the cleavage of the B–O bond by HF in water for the B(OH)₂-OB(OH)₂ cluster model of B₂O₃ (3 additional explicit water molecules, 1 M etchant, associative mechanism) was studied in DLPNO-CCSD(T)/CBS//B3LYP-D4 plus ωB97M-V/SMD solvation (remark: this method missed its lab check), where its Gibbs free energy of the reactant complex relative to the separated reactants at 25 °C equals 21.8 kJ mol⁻¹, its Gibbs free energy of the first transition state (B-F bond formation and H transfer) relative to the separated reactants at 25 °C equals 57.5 kJ mol⁻¹, its relative free energy ΔG of the adduct IM1 at 25 °C (separated reactants taken as zero) equals 26.7 kJ mol⁻¹, its Gibbs energy ΔG of the 2nd intermediate (addition complex) relative to the infinitely separated reactants at 25 °C equals 33.5 kJ mol⁻¹, its free energy at 25 °C of the third activated complex (cleavage of the B-O bond) with the separated reactants taken as zero equals 34.3 kJ mol⁻¹ and its G_rel of the product complex (25 °C, reference: infinitely separated reactants) equals 12.6 kJ mol⁻¹.
Within PBE0-D3(BJ)/SMD//B3LYP-D4, the cleavage of the Mo–O bond by aqueous H₂PO₄⁻ in the MoO₂(OH)-OMoO₂OH cluster model of MoO₃ (3 extra explicit H2O, [etchant] = 1 M, incoming ligand coordinates to the metal first) (remark: this method missed its lab check; includes the metal's uptake of water; the metal may hold too few waters; forms with a further bridge, which can be much lower, were left out) is found to have a Gibbs free energy of the reactant complex relative to the separated reactants at 25 °C of -50.9 kJ mol⁻¹, a Gibbs free energy of the first transition state (Mo-O bond formation and H transfer) relative to the separated reactants at 25 °C of -43.2 kJ mol⁻¹, a Gibbs energy with respect to the infinitely separated reactants of the intermediate with the bond intact and a new group other than water coordinated to the metal at 25 °C of -50.4 kJ mol⁻¹ and a G_rel of the product complex (25 °C, reference: infinitely separated reactants) of -45.0 kJ mol⁻¹.
the aqueous cleavage of the Si-O bond of Si(CH3)2(CH2OC(O)(C(CH3)(=CH2)))-OCH3 by OH⁻ (3 additional explicit water molecules, 1 M etchant, associative mechanism) was studied in ωB97M-V/SMD//B3LYP-D4 (remark: this method missed its lab check), where its Gibbs free energy of the reactant complex relative to the separated reactants at 25 °C equals 26.0 kJ mol⁻¹, its activation free energy from the separated reactants to the first transition state (Si–O bond formation) at 25 °C equals 51.5 kJ mol⁻¹, its free energy ΔG of the reaction intermediate referenced to infinitely separated reactants (adduct, 25 °C) equals 38.7 kJ mol⁻¹, its ΔG(isolated reactants → transition state 2) for cleavage of the Si–O bond at 25 °C equals 45.6 kJ mol⁻¹ and its G_rel of the product complex (25 °C, reference: infinitely separated reactants) equals -0.8 kJ mol⁻¹.
Within ωB97M-V/C-PCM//B3LYP-D4, the aqueous-phase reaction of HF plus H₃PO₄ with the low-k SiCOH model cluster Si(CH₃)(OH)₂–OSiH₃ that breaks the Si–O bond (1 M pre-complexed etchant, +3 explicit H2O, associative route) (remark: this method missed its lab check) is found to have a Gibbs free energy of the reactant complex relative to the separated reactants at 25 °C of 35.6 kJ mol⁻¹, a Gibbs free energy of the first transition state (Si-F bond formation and H transfer) relative to the separated reactants at 25 °C of 84.3 kJ mol⁻¹, a relative free energy ΔG of the adduct IM1 at 25 °C (separated reactants taken as zero) of 60.1 kJ mol⁻¹, a Gibbs energy ΔG of the 2nd intermediate (addition complex) relative to the infinitely separated reactants at 25 °C of 62.1 kJ mol⁻¹ and a G_rel of the product complex (25 °C, reference: infinitely separated reactants) of 24.8 kJ mol⁻¹.
the aqueous cleavage of the Al-N bond of [Al(OH)3-NH2]⁻ (a cluster model of AlN in an alkali) by HCl (3 further explicit waters, etchant at 1 mol/L, its parts already together, a path on which the metal first binds the new group) was studied in r2SCAN-D4/SMD//B3LYP-D4 (remark: this method missed its lab check; includes the metal's uptake of water; the metal may hold too few waters), where its Gibbs free energy of the reactant complex relative to the separated reactants at 25 °C equals -108.8 kJ mol⁻¹, its activation free energy from the separated reactants to the first transition state (Al–Cl bond formation) at 25 °C equals -98.5 kJ mol⁻¹, its Gibbs energy with respect to the infinitely separated reactants of the intermediate with the bond intact and a new group other than water coordinated to the metal at 25 °C equals -105.4 kJ mol⁻¹, its ΔG(isolated reactants → transition state 2) for cleavage of the Al–N bond at 25 °C equals -66.6 kJ mol⁻¹ and its G_rel of the product complex (25 °C, reference: infinitely separated reactants) equals -88.6 kJ mol⁻¹.
the rupture by HF in an aqueous medium of the silicon-silicon bond in the Si(SiH₃)(SnH₃)(OH)-SiH₃ cluster used to model SiGeSn (3 additional explicit water molecules, 1 M etchant, associative mechanism) was studied in PBE0-D3(BJ)/SMD//B3LYP-D4 (remark: this method missed its lab check), where its Gibbs free energy of the reactant complex relative to the separated reactants at 25 °C equals 17.8 kJ mol⁻¹, its G_rel of the 1st TS (Si–F formation with 2-fold H transfer, 25 °C, separated reactants as reference) equals 60.5 kJ mol⁻¹, its free energy ΔG of the reaction intermediate referenced to infinitely separated reactants (adduct, 25 °C) equals 45.8 kJ mol⁻¹ and its G_rel of the product complex (25 °C, reference: infinitely separated reactants) equals -58.1 kJ mol⁻¹.
the aqueous cleavage of the Si-N bond of SiCl(OH)2-NHSiH3 (a cluster model of nitride with leftover Cl) by acid hydrolysis with H3O⁺ (3 additional explicit water molecules, 1 M etchant, associative mechanism) was studied in DLPNO-CCSD(T)/CBS//B3LYP-D4 plus ωB97M-V/SMD solvation (remark: this method missed its lab check), where its Gibbs free energy of the reactant complex relative to the separated reactants at 25 °C equals 39.0 kJ mol⁻¹, its activation free energy from the separated reactants to the first transition state (Si–O bond formation) at 25 °C equals 56.3 kJ mol⁻¹, its relative free energy ΔG of the adduct IM1 at 25 °C (separated reactants taken as zero) equals 32.0 kJ mol⁻¹, its Gibbs energy ΔG of transition state 2 (transfer of hydrogen) relative to the infinitely separated reactants at 25 °C equals 41.4 kJ mol⁻¹, its Gibbs energy ΔG of the 2nd intermediate (addition complex) relative to the infinitely separated reactants at 25 °C equals 19.5 kJ mol⁻¹ and its free energy at 25 °C of the third activated complex (cleavage of the Si-N bond) with the separated reactants taken as zero equals 45.1 kJ mol⁻¹.
Within ωB97M-V/SMD//B3LYP-D4, aqueous-phase hydrolytic cleavage of the Si–Cl bond of SiH₃-Cl with H₃O⁺ as the acid (3 additional explicit water molecules, 1 M etchant, associative mechanism) (remark: this method missed its lab check; probably too high, as the hydronium must stay beside the bond) is found to have a Gibbs free energy of the reactant complex relative to the separated reactants at 25 °C of 33.0 kJ mol⁻¹, a free energy ΔG of the reaction intermediate referenced to infinitely separated reactants (adduct, 25 °C) of 50.1 kJ mol⁻¹, a relative Gibbs energy of TS2 (Si-Cl cleavage and H transfer, 25 °C, separated reactants = 0) of 63.9 kJ mol⁻¹ and a G_rel of the product complex (25 °C, reference: infinitely separated reactants) of 48.4 kJ mol⁻¹.
the aqueous cleavage of the Ga-O bond of Ga(OH)2(H2O)-OSn(OH)3 (a cluster model of an oxide of In, Ga, Zn or Sn, such as IGZO or ITO) by HF (3 further explicit waters, etchant at 1 mol/L, a path on which the metal first binds the new group) was studied in PBE0-D3(BJ)/SMD//B3LYP-D4 (remark: this method missed its lab check; includes the metal's uptake of water; the metal may hold too few waters; forms with a further bridge, which can be much lower, were left out), where its Gibbs free energy of the reactant complex relative to the separated reactants at 25 °C equals -31.6 kJ mol⁻¹, its Gibbs free energy of the first transition state (Ga-F bond formation and H transfer) relative to the separated reactants at 25 °C equals -6.9 kJ mol⁻¹, its Gibbs energy with respect to the infinitely separated reactants of the intermediate with the bond intact and a new group other than water coordinated to the metal at 25 °C equals -73.4 kJ mol⁻¹, its ΔG(isolated reactants → transition state 2) for cleavage of the Ga–O bond at 25 °C equals -30.3 kJ mol⁻¹ and its G_rel of the product complex (25 °C, reference: infinitely separated reactants) equals -47.5 kJ mol⁻¹.
the cleavage of the Si–O bond by aqueous H₂PO₄⁻ in the SiF₃-OSi(OH)₃ cluster model of SiO₂ (3 additional explicit water molecules, 1 M etchant, associative mechanism) was studied in ωB97M-V/SMD//B3LYP-D4 (remark: this method missed its lab check), where its Gibbs free energy of the reactant complex relative to the separated reactants at 25 °C equals -5.6 kJ mol⁻¹, its relative free energy ΔG of the adduct IM1 at 25 °C (separated reactants taken as zero) equals -30.6 kJ mol⁻¹, its Gibbs energy of the Si–O bond-forming transition state (TS2) at 25 °C measured from the reactants at infinite separation equals -6.7 kJ mol⁻¹, its Gibbs energy ΔG of the 2nd intermediate (addition complex) relative to the infinitely separated reactants at 25 °C equals -19.0 kJ mol⁻¹, its Gibbs free energy change for forming the third intermediate (adduct) from the isolated reactants at 25 °C equals -9.1 kJ mol⁻¹ and its Gibbs free energy of the fourth transition state (H transfer) relative to the separated reactants at 25 °C equals 3.3 kJ mol⁻¹.
the aqueous cleavage of the Si-O bond of SiH-O at a corner of the cage Si4O6, whose other corners bear H (a cluster model of hydrogen silsesquioxane) by HF (3 additional explicit water molecules, 1 M etchant, associative mechanism) was studied in r2SCAN-D4/SMD//B3LYP-D4 (remark: this method missed its lab check), where its Gibbs free energy of the reactant complex relative to the separated reactants at 25 °C equals 30.9 kJ mol⁻¹, its Gibbs free energy of the first transition state (Si-F bond formation and H transfer) relative to the separated reactants at 25 °C equals 35.1 kJ mol⁻¹, its free energy ΔG of the reaction intermediate referenced to infinitely separated reactants (adduct, 25 °C) equals 19.0 kJ mol⁻¹ and its G_rel of the product complex (25 °C, reference: infinitely separated reactants) equals -58.5 kJ mol⁻¹.
Within PBE0-D3(BJ)/SMD//B3LYP-D4, aqueous Si–O hydrolysis (cluster: Si(OSiH₃)F₂-OSiH₃, model for: SiO₂, reagent: H2O, assisting species: NH₃) (3 additional explicit water molecules, 1 M etchant, associative mechanism) (remark: this method missed its lab check) is found to have a Gibbs free energy of the reactant complex relative to the separated reactants at 25 °C of 33.3 kJ mol⁻¹, a Gibbs free energy of the first transition state (Si-O bond formation and H transfer) relative to the separated reactants at 25 °C of 41.7 kJ mol⁻¹, a free energy ΔG of the reaction intermediate referenced to infinitely separated reactants (adduct, 25 °C) of -11.8 kJ mol⁻¹, a ΔG(isolated reactants → transition state 2) for cleavage of the Si–O bond at 25 °C of 42.7 kJ mol⁻¹ and a G_rel of the product complex (25 °C, reference: infinitely separated reactants) of -5.7 kJ mol⁻¹.
Within ωB97M-V/C-PCM//B3LYP-D4, NH₃-assisted hydrolysis of the Si–C bond in Si(OH)₃-CH₃ (a low-k organosilicate cluster model) in aqueous solution (3 additional explicit water molecules, 1 M etchant, associative mechanism) (remark: this method missed its lab check) is found to have a Gibbs free energy of the reactant complex relative to the separated reactants at 25 °C of 13.8 kJ mol⁻¹, a Gibbs free energy of the first transition state (Si-O bond formation and H transfer) relative to the separated reactants at 25 °C of 70.4 kJ mol⁻¹, a free energy ΔG of the reaction intermediate referenced to infinitely separated reactants (adduct, 25 °C) of 68.8 kJ mol⁻¹, a ΔG_TS2 relative to the free reactants (Si-C breaking with H transfer, T = 25 °C) of 160.6 kJ mol⁻¹ and a G_rel of the product complex (25 °C, reference: infinitely separated reactants) of -64.5 kJ mol⁻¹.
Within PBE0-D3(BJ)/SMD//B3LYP-D4, the aqueous cleavage of the Si-O bond of Si(CH3)2-O in the ring Si(CH3)2O(SiH2O)2 (a cluster model of a low-k organosilicate) by water (neat H₂O, direct path not via an adduct, 3 added explicit H₂O) (remark: this method missed its lab check) is found to have a Gibbs free energy of the reactant complex relative to the separated reactants at 25 °C of 24.7 kJ mol⁻¹, a free-energy barrier from the separated reactants for forming one Si–O bond and cleaving another Si–O bond with 4 hydrogen transfers at 25 °C of 130.7 kJ mol⁻¹ and a G_rel of the product complex (25 °C, reference: infinitely separated reactants) of 6.0 kJ mol⁻¹.
the aqueous oxidation of the Si-H bond of Si(OSiH3)2(SiH3)-H (a cluster model of silicon's native oxide) by peracetic acid (3 extra explicit H2O, [etchant] = 1 M, multistep oxidation pathway) was studied in ωB97M-V/SMD//B3LYP-D4 (remark: this method missed its lab check), where its Gibbs free energy of the reactant complex relative to the separated reactants at 25 °C equals 27.4 kJ mol⁻¹, its G_rel of the 1st TS (Si–O formation with 2-fold H transfer, 25 °C, separated reactants as reference) equals 67.7 kJ mol⁻¹, its free energy ΔG of the reaction intermediate referenced to infinitely separated reactants (adduct, 25 °C) equals 62.9 kJ mol⁻¹, its Gibbs free energy of TS2 (H–O formation, Si–H and O–O cleavage, H transfer) relative to the separated reactants at 25 °C equals 101.5 kJ mol⁻¹ and its G_rel of the product complex (25 °C, reference: infinitely separated reactants) equals -437.6 kJ mol⁻¹.
Within r2SCAN-D4/SMD//B3LYP-D4, the reaction of the silicon oxynitride model cluster Si(OSiH₃)₃-NHSiH₃ with aqueous HF₂⁻ to break the Si–N bond (3 additional explicit water molecules, 1 M etchant, associative mechanism) (remark: this method missed its lab check) is found to have a Gibbs free energy of the reactant complex relative to the separated reactants at 25 °C of 25.8 kJ mol⁻¹, an activation free energy from the separated reactants to the first transition state (Si–F bond formation) at 25 °C of 40.1 kJ mol⁻¹, a relative free energy ΔG of the adduct IM1 at 25 °C (separated reactants taken as zero) of 25.3 kJ mol⁻¹, a Gibbs energy ΔG of transition state 2 (transfer of hydrogen) relative to the infinitely separated reactants at 25 °C of 33.6 kJ mol⁻¹, a Gibbs energy ΔG of the 2nd intermediate (addition complex) relative to the infinitely separated reactants at 25 °C of 7.8 kJ mol⁻¹ and a free energy at 25 °C of the third activated complex (cleavage of the Si-N bond) with the separated reactants taken as zero of 23.3 kJ mol⁻¹.